DFT results

PbSn3Te2Se2 in Cmmm; DFT-LDA (remark: doubtful: the cell and its end members may not have kept one structure); energy of mixing from PbSn3Te4 and PbSn3Se4 in the Cmmm structure: 42.60 meV/atom